First-principles data

We ran rev-vdW-DF2//r2SCAN+rVV10 on the reaction O-H* + SiH3(nBu) → O-SiH2(nBu)* + H2 (SiH3(nBu) = butylsilane) on a-Al₂O₃ with a surface OH coverage of 7.2 per nm² (surface cell area 1.11 nm²) (remark: r2SCAN+rVV10 missed its lab check on barriers; a higher saddle may lie on the way; includes a surface proton's move; one patch of a glass that a learned potential made; the slab has a lower form) and found that its activation barrier (from the adsorbed state) is 0.88 eV.